| compound | case | functional | difference in surface-normal dipole per cell, reacted surface without any gaseous product minus the step's starting surface (positive towards the vacuum) [e Å] |
|---|---|---|---|
| α-Al2O3(0001) bearing 15.3 bridging OH per nm² (hydroxylated) | reaction O-H* + AlH3(NMe3) → O-AlH2(NMe3)* + H2 (first ligand exchange), 1.37 nm² cell | r2SCAN+rVV10 | 0.29 |